Formula; Space group; Functional; Calculated energy band gap [eV]
In₂ScTi₅Ag₄; I4/mmm; HISS; 0.0
CdPb₄S₅; Immm; N12-SX; 1.2
PtCu2Al; F-43m; AM05; 0.0
Zr₂Ta₂Cu; I4/mmm; rev-vdW-DF2; 0.0